DFT results

- InSn (P-1, No. 2): DFT-HSE06 calculated E$_{gap}$ 0.00 eV [measured: InSn (phase not stated): band gap = 0 eV (a metal, no gap)]
- NaGeSb (P3m1, No. 156): DFT-HSE06 calculated E$_{gap}$ 0.44 eV